First-principles data

Within HSE06, a Sb-for-P substitution (SbP) (next to 3 Mo and 3 Ta) in TaWMo2P4 (P3m1) (substituted fraction x = 1/16) is found to have a density of states within about 0.4 eV of the Fermi energy of 0.326 states/eV per atom. Within r2SCAN+D3(BJ)-ATM, the (11-20) surface plane of Hf4C2SbAs (P-6m2) (t_film = 8.4 Å) is found to have a density of states within about 0.2 eV of the Fermi energy of 0.352 states/eV per atom. A (010)-oriented film of WPt3Ni (thickness: approx. 14 Å, indexing: ordered cell, substitution: Ir for outermost Pt) was studied in LDA, where its density of states within about 0.2 eV of the Fermi energy equals 0.981 states/eV per atom. Within r²SCAN, Hf3CoGa3 (C2/m) is found to have an E_form of -0.5 eV/atom. Sr7H12Br2 (P-6) was studied in vdW-DF3-opt1, where its theoretical maximum bandgap in the neighbourhood of the Fermi energy equals 3.693 eV and its theoretical gap between the highest occupied and lowest unoccupied levels equals 3.693 eV. A Cd-for-In substitution (CdIn) in Pt4In (C2/c) (substituted fraction x = 1/6) was studied in optB88-vdW (remark: doubtful: it includes the strain energy of another functional's geometry), where its substitutional energy equals 0.5 eV. Within r2SCAN+D3(BJ), a sheet of InGeTe (R-3m) (1 layer) is found to have an E_form of -0.2 eV/atom. Ti6Fe2Co3Ir (I4mm) was studied in r²SCAN (remark: doubtful: the reference from which the result counts may be unsound), where its ΔE_mix vs. P4/mmm Ti3FeIr2 and P4/mmm Ti3FeCo2 equals -29.58 meV atom⁻¹. VSnS4 (Imma) was studied in PBEsol, where its polycrystalline longitudinal sound velocity equals 4.258 km s⁻¹, its vt (polycrystal) equals 2.498 km s⁻¹ and its Debye temperature from elastic constants equals 300.0 K. Within HSE06, a neutral W vacancy (site 2 of 2) in W2Mo3AlN6 (P3m1) (48-atom cell, from the pure elements) (remark: doubtful: it includes the strain energy of another functional's geometry) is found to have an energy of formation of 1.3 eV. Within HSE06, Nb3Ru4Ga (R-3m) is found to have a density of states within about 0.4 eV of the Fermi energy of 0.653 states/eV per atom. NaCl-type cobalt monocarbide was studied in HSE06, where its theoretical band gap Eg equals 0.0 eV. Within r2SCAN+rVV10, HfZr2Zn3 (P4/mmm) is found to have a density of states within about 0.2 eV of the Fermi energy of 0.213 states/eV per atom. Within Stillinger-Weber (force field), Hg2Zn3SeS3Te (Pm) is found to have a modulus of rigidity (Hill average) of 29.28 GPa, an E_VRH of 78.22 GPa, a highest Γ-point phonon frequency of the simulation cell of 421.6 cm⁻¹, a ΔE_mix vs. R3m Hg2Zn3Se4Te and R3m Hg2Zn3S4Te of 0.933 meV atom⁻¹, a Poisson's ratio (Voigt–Reuss–Hill average) of 0.336 and a polycrystalline longitudinal sound velocity of 4.382 km s⁻¹. A S-for-P substitution (SP) (site 1 of 2) in hexagonal zirconium monophosphide (substituted fraction x = 1/16) was studied in r²SCAN, where its substitutional energy equals -0.2 eV. An I-for-Te substitution (ITe) (site 2 of 2) in ordered ZnS0.2Te0.8 (Cm) (substituted fraction x = 1/12) was studied in r²SCAN, where its unit-cell edge length a equals 7.312 Å, its unit-cell parameter b equals 21.25 Å, its c equals 4.278 Å, its ⟨d⟩ from the doped site to its 4 NNs equals 2.872 Å and its relative change in mean atomic volume equals 1.827 %. The (110) surface plane of TiRhCoZn (F-43m) (t_film = 4.2 Å) was studied in HISS, where its theoretical band gap Eg equals 0.0 eV. Within HSE12, the (10-10) surface plane of Cd2ZnS3 (P6_3mc) (t_film = 10.4 Å) is found to have an ionization energy of 6.7 eV. Sr7Au3 (P6_3mc) was studied in optB88-vdW, where its density of states within about 0.4 eV of the Fermi energy equals 0.830 states/eV per atom. Cl substituting for S in Y2SiS (I41/amd) (25% Cl) was studied in r²SCAN, where its unit-cell edge length a equals 5.706 Å, its c equals 11.50 Å, its ⟨d⟩ from the doped site to its 6 NNs equals 2.940 Å and its relative change in mean atomic volume equals 0.469 %. The (11-20) surface of MgCdHg2Te4 (R3m) (4.6 Å film) was studied in PBEsol, where its conduction band minimum below the vacuum level equals 3.5 eV. Within SOGGA, the (010) surface plane of La3Pd2Sn4 (C2/m) (t_film = 9.4 Å) is found to have a workfunction of 3.6 eV. Within HSE06, Sn substituting for Ni (site 1 of 2) in MgNi2IrO6 (R3) (1 in 8) (remark: doubtful: it includes the strain energy of another functional's geometry) is found to have a substitutional energy of -1.9 eV. Within HSEsol, VTeI (P2_1/m) (remark: doubtful: the run may have ended in a false, metastable or unconverged electronic or spin state) is found to have a theoretical band gap Eg of 1.0 eV.